Compound  Symmetry  Case  Functional  Remark  log₁₀ solubility of I (I/host atomic ratio) at 100 °C  log₁₀ solubility of I (I/host atomic ratio) at 400 °C  log₁₀ solubility of I (I/host atomic ratio) at 800 °C
Ir  Fm-3m  interstitial I, under 1 bar of I2, if no compound forms  r2SCAN+rVV10 on rescaled r2SCAN geometries  not checked against measurements; the small cell strains the interstitial, raising its energy  -178.0  -101.2  -65.5